First-principles data

With r²SCAN+rVV10, we obtain for stannite Cu2HgSiTe4 (I-42m, No. 121) a B/G ratio of 2.39, a longitudinal wave velocity of 3.69 km/s, a shear sound velocity of 1.91 km/s, an average speed of sound of 2.14 km/s, a Debye temp. of 211 K and a minimum lattice thermal conductivity κ_min of 0.46 W m⁻¹ K⁻¹.
Calculations on Sr2CrPt4Ge3 (P-4m2, No. 115) with DFT-r2SCAN yield a N(EF) of 0.43 per eV per atom.
With DFT-r2SCAN, we obtain for AgPtSbS3 (P2_12_12_1, No. 19) an E_above_hull of 11 meV/atom, an atomization energy per atom of 3.67 eV/atom, a theoretical density of 6.50 g/cm3 and a formation energy per atom including spin-orbit coupling of -0.334 eV/atom.
With DFT-r2SCAN, we obtain for Sr2Zn4Ge3Bi (P-4m2, No. 115) a plasma energy ħω_p of 4.92 eV, an rms electron group velocity at EF of 10.6 ×10⁵ m/s, a ρλ of 23.8 ×10⁻¹⁶ Ω m², a minimum unscreened plasma frequency of 1.09 eV, a largest principal plasma frequency of 5.98 eV and a ρλ along the most favorable axis of 16.3 ×10⁻¹⁶ Ω m².
Calculations on CrNi2Ir (P4/mmm, No. 123) with DFT-r2SCAN yield an imaginary part of the interband dielectric function at 3 eV of 21 and an imaginary part of the interband dielectric function at 5 eV of 5.9.
Calculations on Y3CuGa3Ge2 (P-62m, No. 189) with DFT-r2SCAN yield an average Y Bader charge of 1.59 e, an average Cu Bader charge of -0.67 e, an average Ga Bader charge of -0.36 e and an average Ge Bader charge of -1.51 e.
With r²SCAN+rVV10, we obtain for C10H12N4O3 (P2_1, No. 4) a distance between the nearest hydrogen and oxygen atoms of 0.99 Å, a distance between the nearest carbon and hydrogen atoms of 1.08 Å, a distance between the nearest carbon and nitrogen atoms of 1.31 Å, a distance between the nearest carbon and oxygen atoms of 1.39 Å and a shortest C–C bond length of 1.40 Å.
With r²SCAN+U, we obtain for Mg6FeVO8 (Cmmm, No. 65) a splitting between the top valence band and the next same-spin band of 0.06 eV.
With DFT-r2SCAN, we obtain for TaIr2Ge2 (Pnnm) a volume per atom of 16 A^3/atom.
With DFT-r2SCAN, we obtain for BaNb5O8 (P4/m) a single-crystal elastic constant C11 of 285 GPa, a single-crystal elastic constant C12 of 148 GPa, a single-crystal elastic constant C13 of 78.1 GPa, a single-crystal elastic constant C33 of 525 GPa, a single-crystal elastic constant C44 of 84.1 GPa and a single-crystal elastic constant C66 of 66.6 GPa.
With r²SCAN+rVV10, we obtain for C28H34CuN4O6 (P-1, No. 2) a net spin moment of 0.0 Bohr magnetons per atom.
With r²SCAN+rVV10, we obtain for K2BaCeS4 (Imma, No. 74) a distance between the nearest cerium and sulfur atoms of 2.70 Å, a distance between the nearest barium and sulfur atoms of 3.09 Å and a distance between the nearest potassium and sulfur atoms of 3.12 Å.
With DFT-r2SCAN, we obtain for Zr6Ir5Cu (Immm, No. 71) a CIE 1976 lightness of 75, a colour parameter a* of 6, a colour coordinate b* of 13 and a C* of 15.
With DFT-r2SCAN, we obtain for Fe2Co5Ni (I4/mmm, No. 139) a mean interband ε″ (800–2500 nm) of 33.
With DFT-r2SCAN, we obtain for NaTl2AsF6 (Fm-3m, No. 225) a computed VBM–CBM gap of 4.0 eV.
With DFT-r2SCAN, we obtain for Ba3CaSn2 (Ibam, No. 72) a single-crystal elastic constant C44 of 12.1 GPa, a single-crystal elastic constant C55 of 17.6 GPa and a single-crystal elastic constant C66 of 14.0 GPa.
Calculations on Pb3EuI8 (R-3m, No. 166) with r²SCAN+rVV10 yield a volume per atom of 43 A^3/atom.
Calculations on MgNi2Bi4 (Cmcm) with r²SCAN+rVV10 yield a plasma energy ħω_p of 4.21 eV, an rms electron group velocity at EF of 6.32 ×10⁵ m/s, a ρλ of 18.8 ×10⁻¹⁶ Ω m², a minimum unscreened plasma frequency of 3.04 eV, a largest principal plasma frequency of 4.70 eV and a ρλ along the most favorable axis of 15.0 ×10⁻¹⁶ Ω m².
With DFT-r2SCAN, we obtain for GdPaO4 (R-3m) a Pa 5f PDOS per atom integrated over occupied states of 1.5, a centroid of the occupied Pa 5f PDOS (E_VBM = 0) of -1.54 eV, an O 2p PDOS per atom integrated over occupied states of 4.7 and a centroid of the occupied O 2p PDOS (E_VBM = 0) of -1.87 eV.
Calculations on C28H28N2O4 (P-1, No. 2) with DFT-HSE06 yield a computed lowest direct bandgap of 3.40 eV and a computed band gap with SOC of 3.38 eV.
With r²SCAN+rVV10 shifted to the HSE06 gap, we obtain for C8H7IO (Cc, No. 9) a direct absorption edge (α = 1 μm⁻¹) of 3.80 eV, a computed energy difference ΔE (absorption onset minus band gap) of 0.02 eV, a direct absorption edge (α = 10 μm⁻¹) of 3.82 eV, an absorption coefficient at 589 nm from direct transitions of 0.00 per μm and a theoretical maximum power conversion efficiency of a 0.5 μm thick solar cell from direct absorption of 0.3 %.
Calculations on ErAl2Ge2 (P-3m1, No. 164) with DFT-r2SCAN yield a zz component of the Al electric-field-gradient tensor in its principal axis system of -0.31 ×10²¹ V/m², an EFG asymmetry parameter η at the Al site of 0.00, an abs(CQ) for Al of 1.12 MHz, a highest zero-field quadrupole resonance frequency of the Al nuclei of 0.335 MHz, a zz component of the Ge electric-field-gradient tensor in its principal axis system of -1.81 ×10²¹ V/m² and an EFG asymmetry parameter η at the Ge site of 0.00.
With r²SCAN+rVV10 shifted to the HSE06 gap, we obtain for TlIrCl6 (R-3m, No. 166) a no(589 nm) of 2.03 and a RI at 589 nm (along c) of 3.95.
Calculations on Eu(SO4)F (Pnma, No. 62) with DFT-r2SCAN yield an average Eu Bader charge of 2.31 e, an average S Bader charge of 4.12 e, an average O Bader charge of -1.42 e and an average F Bader charge of -0.77 e.